Computed values

1. VTaN [P4/nmm], (1 0 0) slab, film thickness 6.1 Å: DFT (PBE) surface formation energy 2.98 J m-2
2. InGaO3 [R-3], (0001) surface, 18.6 Å film: PBEsol+D3(BJ) (remark: doubtful: it includes the strain energy of another functional's geometry) surface formation energy 1.63 J m-2
3. Au, (0 0 1) slab, film thickness 8.2 Å: DFT (PBEsol) surface formation energy 1.19 J m-2 [measured: Au (Fm-3m): mean surface energy = 1.4 J/m² (solid-vapor)]
4. hcp Hf, (0001) slab, film thickness 17.7 Å: DFT (PBEsol) (remark: doubtful: it includes the strain energy of another functional's geometry) surface formation energy 1.87 J m-2
5. Zn3Mg2O5 [C2/m], (1 0 0) slab, film thickness 6.8 Å: rigid-ion Morse (force field) surface formation energy 1.41 J m-2
6. TaW2Mo3 [Cmm2], (010) surface, 6.7 Å film: MACE-MPA-0 (machine-learned potential) surface formation energy 2.94 J m-2
7. zinc blende CdSe, (1 1 0) slab, film thickness 12.9 Å: MS2 (remark: doubtful: it includes the strain energy of another functional's geometry) surface formation energy 0.32 J m-2
8. PdPtTe4 [P21/c], (0 0 1) slab, film thickness 9.9 Å: SevenNet-l3i5 (machine-learned potential) surface formation energy 0.14 J m-2
9. CaB6 [Pm-3m], (1 1 0) slab, film thickness 14.7 Å: DFT (PBEsol) (remark: doubtful: it includes the strain energy of another functional's geometry) surface formation energy 3.11 J m-2
10. MgCd3S4 [P21/m], (010) surface, 7.6 Å film: DFT (PBEsol) surface formation energy 0.72 J m-2
11. Tl3AsSe3 [R3m], (11-20) slab, film thickness 9.7 Å: MACE-MPA-0 (machine-learned potential) surface formation energy 0.19 J m-2
12. Co6Ru [C2/m], (1 0 0) slab, film thickness 11.7 Å: DFT (PBEsol) surface formation energy 3.16 J m-2